DFT results

When the (001) face of LiPoO2Br [P2_1/m, monoclinic] (slab thickness = 14.4 Å) is calculated with DFT (PBEsol), the EA is 4.06 eV.
We ran HSE06 hybrid DFT on a (010) thin film of Ag3MnF7 (thickness: approx. 11 Å, indexing: ordered cell, substitution: Na for outermost Ag) and found that its EA is 4.28 eV.
When the (11-20) surface of Pb3Sn2Se2Te3 [R3m] (4.4 Å film) is calculated with HSEsol, the EA is 3.38 eV.
We ran HSE06 hybrid DFT on the (10-10) face of SrCa2O3 [P-3m1, trigonal] (slab thickness = 9.0 Å) and found that its EA is 2.16 eV.
We ran r2SCAN+rVV10+SOC on a 2D form of Bi2In3SbTe9 (remark: doubtful) and found that its EA is 4.97 eV.
When the (11-20) surface of Cs2PtF6 [P-3m1] (9.3 Å film) is calculated with DFT-LDA, the EA is 4.45 eV.
We ran r2SCAN+rVV10 on the (11-20) surface of CeTi2O6 [P-31m] (7.6 Å film) and found that its EA is 5.26 eV.
When the (11-20) face of Ca4N2ClI [R-3m, rhombohedral] (slab thickness = 3.7 Å) is calculated with DFT (PBEsol), the EA is 1.80 eV.
When a 2D form of TeP2O6F2 [P-3, trigonal] (1L nanosheet) is calculated with HSE06+D3, the EA is 2.86 eV.
We ran mBEEF on a 2D form of BiSF [P3m1, trigonal] (1L nanosheet) (remark: doubtful) and found that its EA is 5.16 eV.
When the (10-10) face of MgZn2F6 [P-31m, trigonal] (slab thickness = 13.3 Å) is calculated with r2SCAN+D4, the EA is 2.89 eV.
When the (110) surface of Cd2OS [Cmc21] (10.5 Å film) is calculated with MS-B86bl (remark: doubtful: the cells may differ in a second way, such as a distortion that only some of them made, so their differences needn't come from the stated change), the EA is 4.51 eV.
When the (101) surface of anatase TiO2 [I41/amd] (7.0 Å film) is calculated with HSE12s, the EA is 4.21 eV. In the lab, TiO2 (anatase, I41/amd) shows an electron affinity of 3.9 eV.
When a 2D form of Sb6S4Se2Te3 [Cm, monoclinic] (1L nanosheet) is calculated with r2SCAN+rVV10 (remark: doubtful), the EA is 4.36 eV.
We ran HISS on a 2D form of aluminium chloride and found that its EA is 1.50 eV.
When the (010) surface of CuAl2Se3I [Cm] (5.8 Å film) is calculated with DFT (PBEsol), the EA is 4.74 eV.